Computed values

Calculations on (ZrO2)0.6(SiO2)0.3(TiO2)0.1 glass with r2SCAN with HSE06's shift (remark: a learned potential made the glass) yield a calculated Tauc gap of 4.73 eV and a refractive index at 633 nm of 1.987.
With r2SCAN with HSE06's shift, we obtain for 69.5ZnO·16SnO2·7Al2O3·7.5SiO2 glass (remark: a learned potential made the glass) a refractive index at 633 nm of 1.929.
Calculations on (TiO2)0.62(GeO2)0.27(ZrO2)0.11 glass with DFT (r2SCAN) (remark: a learned potential made the glass) yield a static dielectric constant of 21.1.
With DFT (r2SCAN), we obtain for amorphous Ta56B24Al20 (remark: a learned potential made the glass) a density of 12.24 g/cm³, a mean coordination of 11.6, a mean bond length of 2.748 Å and a formation energy of -0.186 eV/atom.
Calculations on amorphous Sn39Zn25Al24Zr12 oxide with r2SCAN+rVV10 (remark: a learned potential made the glass) yield a density of 5.563 g/cm³, a Young's modulus of 130 GPa, a mean coordination of the cations of 5.28, a mean bond length of 2.008 Å and a formation energy of -2.30 eV/atom.
Calculations on amorphous Si24As23Ge18Se35 with r2SCAN with HSE06's shift (remark: a learned potential made the glass; this method failed a lab check: Tauc gap, between like materials) yield a calculated Tauc gap of 1.13 eV.
Calculations on amorphous Hf95Ta5 oxide with DFT (r2SCAN) (remark: a learned potential made the glass) yield a static dielectric constant of 19.6.
With r2SCAN+rVV10, we obtain for amorphous Al54Si38B8 oxide (remark: a learned potential made the glass) a density of 2.635 g/cm³, a Young's modulus of 93.2 GPa, a mean coordination of the cations of 4.18, a mean bond length of 1.714 Å and a formation energy of -3.02 eV/atom.
Calculations on amorphous Zn50Ge30In20 oxide with r2SCAN+rVV10 (remark: a learned potential made the glass) yield a density of 5.347 g/cm³, a Young's modulus of 84.8 GPa, a mean coordination of the cations of 4.51, a mean bond length of 1.968 Å and a formation energy of -1.68 eV/atom.
Calculations on amorphous Ge34Se30Te26S10 with r2SCAN+rVV10 (remark: a learned potential made the glass) yield a density of 4.570 g/cm³, a Young's modulus of 20.9 GPa, a mean coordination of 2.70, a mean bond length of 2.473 Å and a formation energy of -0.106 eV/atom.
Calculations on (HfO2)0.94(SiO2)0.06 glass with r2SCAN+rVV10 (remark: a learned potential made the glass) yield a density of 8.939 g/cm³, a Young's modulus of 132 GPa, a mean coordination of the cations of 6.17, a mean bond length of 2.082 Å and a formation energy of -3.66 eV/atom.
Calculations on amorphous Al oxynitride with 11% N with r2SCAN+rVV10 (remark: a learned potential made the glass) yield a density of 3.136 g/cm³, a Young's modulus of 174 GPa, a mean coordination of the cations of 4.49, a mean bond length of 1.819 Å and a formation energy of -2.99 eV/atom.